Computed values

1. cesium mercury chloride Cs₂Hg₃Cl₈ [No. 12]: r2SCAN+rVV10 electron DOS mass mde 0.71 m0, effective density of states at the conduction band edge at room temperature 1.5e+19 cm^-3, splitting between the lowest and second-lowest conduction bands 0.65 eV, mh* 3.6 m0, valence-band density-of-states effective mass 8.1 m0, effective density of states for holes at room temperature 5.7e+20 cm^-3
2. intermetallic ZrMnNi [No. 74]: r²SCAN free-carrier plasma energy without interband screening 3.46 eV, smallest eigenvalue of the unscreened plasma frequency tensor 3.33 eV, lowest-energy plasmon 16.00 eV, plasmonic figure of merit −ε′/ε″ at 633 nm 0.00, solar absorptance αs (opaque) 40 %, T_lum (film thickness 10 nm) 19 %
3. intermetallic RhAu₅Zn₈ [No. 82]: r²SCAN color coordinate L* 90, a* (CIELAB colour) 1, b* (CIELAB color) 2, chroma (C*ab) 3
4. intermetallic Ca₆Fe₂Sn₇ [No. 12]: r²SCAN Fermi-level DOS projected onto Ca 3d orbitals (per eV per Ca atom) 0.19, Fermi-level DOS projected onto Fe 3d orbitals (per eV per Fe atom) 0.82, Fermi-level DOS projected onto Sn 5s orbitals (per eV per Sn atom) 0.019, Fermi-level DOS projected onto Sn 5p orbitals (per eV per Sn atom) 0.21
5. Pb3CdCl8 [C222]: r2SCAN+rVV10 effective mass of electrons 0.47 m0
6. NaSnBF₆ [No. 1]: r²SCAN conduction-band effective mass at 12° from [101̄] 0.91 m0, conduction-band effective mass at 7° from [110] 1.3 m0, conduction-band effective mass at 20° from [011̄] 1.7 m0
7. intermetallic YScCuZn [No. 216]: r²SCAN enthalpy of formation -0.3 eV atom⁻¹
8. intermetallic CrRh₆Ir [No. 123]: r²SCAN magnetic moment per atom 0.0 μB/atom